Compound	System	Functional	Remark	Result
aluminum and niobium co-doped tetragonal-phase HfO₂ (P42/nmc), at 6.25% and 6.25% of cation sites, respectively	film constrained in plane to the (001) net of the polar phase, biaxially strained by 0%, own lowest-energy orientation, alloy modeled by one Hf₂₈Al₂Nb₂O₆₄ SQS	LDA	the same calculation in r2SCAN+rVV10 missed its lab check; the tetragonal cell is distorted, and is tetragonal only on average	mean static permittivity (at fixed strain) 29.6; static permittivity normal to the film (at fixed strain, with its fourfold axis in the film's plane) 40.7; lowest principal static permittivity (at fixed strain) 17.4; middle principal static permittivity (at fixed strain) 30.4; highest principal static permittivity (at fixed strain) 40.9
polar orthorhombic ZrO₂ (space group 29) with a cation-site Si fraction of 6.25%	(111)-oriented film at 0% biaxial strain, single Zr₃₀Si₂O₆₄ special quasirandom structure	r2SCAN	not checked against measurements; the polar phase is strongly distorted	mean static permittivity (at fixed strain) 27.6; static permittivity normal to the film (at fixed strain) 27.7; mean optical permittivity 4.90; static permittivity along the long axis a (at fixed strain) 20.2; static permittivity along b (at fixed strain) 30.9; static permittivity along the polar axis c (at fixed strain) 31.9
Be-doped anatase TiO₂ with 1 Be substituting for Ti and 1 oxygen vacancy per 8 formula units	most stable configuration found, cell and ions fully relaxed, P1 symmetry, ideal anatase axes (a ≤ b), single-domain response at fixed strain, T = 0 K	r2SCAN+rVV10 with PBEsol's Born charges and ε∞	this method missed its lab check	mean static permittivity 25.7; static permittivity along a 29.2; static permittivity along b 28.6; static permittivity along c 19.4
gadolinium- and titanium-doped Pca2_1 ZrO₂ with the two dopants on 12.5% and 6.25% of the cation sites respectively and 3.12% of the O sites vacant for charge compensation	unstressed, disorder represented by a single Zr₂₆Gd₄Ti₂O₆₂ quasirandom cell	r2SCAN+rVV10	the polar phase is strongly distorted	mean static permittivity (at fixed strain) 27.0; static permittivity along the long axis a (at fixed strain) 22.6; static permittivity along b (at fixed strain) 27.8; static permittivity along the polar axis c (at fixed strain) 30.7
polar orthorhombic (Pca21) ZrO₂ with Sb on 18.8% of the cation sites and compensating vacancies on 4.69% of the O sites	unstressed, disorder represented by a single Zr₂₆Sb₆O₆₁ quasirandom cell	r2SCAN+rVV10	-	mean static permittivity (at fixed strain) 26.7; static permittivity along the long axis a (at fixed strain) 23.5; static permittivity along b (at fixed strain) 28.2; static permittivity along the polar axis c (at fixed strain) 28.3
strontium-doped Hf₀.₇₅Zr₀.₂₅O₂, monoclinic P21/c polymorph, 3.12% cation-site substitution, 1.56% of O sites vacant as compensation	unstressed, disorder represented by a single Hf₂₃Zr₈SrO₆₃ quasirandom cell	r2SCAN	-	mean static permittivity (at fixed strain) 18.4; lowest principal static permittivity (at fixed strain) 15.4; middle principal static permittivity (at fixed strain) 19.3; highest principal static permittivity (at fixed strain) 20.6
oxygen-deficient, yttrium-doped HfO₂ in the polar Pca21 structure (compensating vacancies on 1.56% of O sites, dopants on 6.25% of cation sites and filling adjacent cation layers one by one along the c axis)	supercell of Hf₃₀Y₂O₆₃, σij = 0 for all components	HSE06	-	mean static permittivity (at fixed strain) 21.1; static permittivity along the long axis a (at fixed strain) 18.6; static permittivity along b (at fixed strain) 22.1; static permittivity along the polar axis c (at fixed strain) 22.5
gadolinium-doped ZrO₂, monoclinic P21/c polymorph, 6.25% cation-site substitution, 1.56% of O sites vacant as compensation	film constrained in plane to the (111) net of the polar phase, biaxially strained by +3%, own lowest-energy orientation, alloy modeled by one Zr₃₀Gd₂O₆₃ SQS	r2SCAN+rVV10	not checked against measurements	mean static permittivity (at fixed strain) 21.1; static permittivity normal to the film (at fixed strain, with its long axis at about 55° to the film's normal, its twofold axis at about 55° to the film's normal and the normal within its obtuse angle) 21.1; mean optical permittivity 4.92; lowest principal static permittivity (at fixed strain) 17.8; middle principal static permittivity (at fixed strain) 22.1; highest principal static permittivity (at fixed strain) 23.5